{"compound": "defect chalcopyrite HgAl2Te4", "method": "HSEsol", "heat of formation [eV per atom]": -0.50}
{"compound": "zirconium monohydride", "space_group": "Pm-3, no. 200", "method": "PBEsol", "density ρ [g/cm3]": 6.36, "N(EF) [per eV per atom]": 0.28}
{"compound": "manganese diphosphide", "space_group": "Pnnm, no. 58", "method": "r2SCAN", "largest local moment [μ_B]": 1.68, "μ0M [T]": 0.00, "absolute DOS spin polarization at EF [%]": 0.0, "energy of the lowest non-ferromagnetic order relative to the ferromagnetic state [meV per magnetic atom]": -48}
{"compound": "thallium fluoride", "space_group": "P4/nmm, no. 129", "method": "r²SCAN+rVV10", "density ρ [g/cm3]": 9.12, "cohesive energy Ec [eV per atom]": 3.51, "measured": "TlF (Pbcm): density 8.23 g/cm³ (277 K), cohesive energy 582 kJ/mol (heats of formation)"}
{"compound": "sodium hydroxide", "space_group": "I41md, no. 109", "method": "r2SCAN", "density ρ [g/cm3]": 2.35, "ΔE vs. competing phases [meV atom⁻¹]": 53, "cohesive energy Ec [eV per atom]": 3.47, "measured": "NaOH (Cmcm): density 2.03 g/cm³, cohesive energy 999.75 kJ/mol (enthalpy of atomisation at 298.15 K)"}
{"compound": "Al2(CN2)3", "space_group": "C2/m, no. 12", "method": "r2SCAN", "heat of formation [eV per atom]": -0.50}
{"compound": "Ti2Si", "space_group": "Fm-3m, no. 225", "method": "PBE", "largest local moment [μ_B]": 0.15, "μ0M [T]": 0.09, "absolute DOS spin polarization at EF [%]": 8}
{"compound": "V2Ni3Si", "space_group": "R-3m, no. 166", "method": "r2SCAN", "largest local moment [μ_B]": 1.59, "μ0M [T]": 0.00, "absolute DOS spin polarization at EF [%]": 0.0, "energy of the lowest non-ferromagnetic order relative to the ferromagnetic state [meV per magnetic atom]": -12}
{"compound": "chromium(II) fluoride", "space_group": "P21/c, no. 14", "method": "HSE06+D3", "calculated energy gap [eV]": 3.88}
{"compound": "Cu2NiO4", "space_group": "Pmma, no. 51", "method": "r2SCAN", "remark": "the magnetic order is undecided", "net magnetic moment μ [Bohr magnetons per atom]": 0.28}
{"compound": "rubidium tetrachloroferrate(III)", "space_group": "Cmcm, no. 63", "method": "r²SCAN+U+rVV10", "μ0M [T]": 0.00, "energy of the lowest non-ferromagnetic order relative to the ferromagnetic state [meV per magnetic atom]": -157}
{"compound": "tetragonal barium cyanamide", "method": "r2SCAN", "atomic volume [Å3/atom]": 16.3}
{"compound": "NaLu3O5", "space_group": "Cm, no. 8", "method": "r²SCAN+rVV10", "density ρ [g/cm3]": 8.47, "cohesive energy Ec [eV per atom]": 6.68}
{"compound": "NaMg2GaS4", "space_group": "I-4, no. 82", "method": "r2SCAN", "atomic volume [Å3/atom]": 23.0}
{"compound": "CuBr2", "space_group": "P21/c", "method": "r²SCAN+D4", "density ρ [g/cm3]": 5.06, "ΔE vs. competing phases [meV atom⁻¹]": 33, "measured": "CuBr2 (monoclinic, C2/m): density 4.77 g/cm³"}
{"compound": "GdZnBr4Cl", "space_group": "P4/n, no. 85", "method": "r2SCAN", "largest local moment [μ_B]": 6.95, "μ0M [T]": 0.00, "energy of the lowest non-ferromagnetic order relative to the ferromagnetic state [meV per magnetic atom]": -1}
{"compound": "Na2NiCrF7", "space_group": "Imma", "method": "r²SCAN+U", "remark": "the magnetic order is undecided", "largest local moment [μ_B]": 2.40, "μ0M [T]": 0.09, "energy of the lowest non-ferromagnetic order relative to the ferromagnetic state [meV per magnetic atom]": -5}
{"compound": "GdScSb", "space_group": "P4/nmm", "method": "r2SCAN", "modulus of elasticity in shear [GPa]": 37, "modulus of elasticity in tension [GPa]": 95}
{"compound": "Pd8PtSe", "space_group": "Cmmm", "method": "PBE", "atomic volume [Å3/atom]": 16.0}
{"compound": "NaCu2InI6", "space_group": "C2/m, no. 12", "method": "r²SCAN+rVV10", "heat of formation [eV per atom]": -0.59}
{"compound": "MgTiIrAl", "space_group": "F-43m, no. 216", "method": "HSE06", "calculated energy gap [eV]": 1.62}
{"compound": "BaMnZnP2", "space_group": "I-4m2, no. 119", "method": "r2SCAN", "calculated energy gap [eV]": 0.29}
{"compound": "SOF4", "space_group": "C2/c, no. 15", "method": "r²SCAN+rVV10", "density ρ [g/cm3]": 3.21, "ΔE vs. competing phases [meV atom⁻¹]": 236, "cohesive energy Ec [eV per atom]": 3.18}
{"compound": "BaMoO3Br2", "space_group": "Cm, no. 8", "method": "r²SCAN+rVV10", "net magnetic moment μ [Bohr magnetons per atom]": 0.00}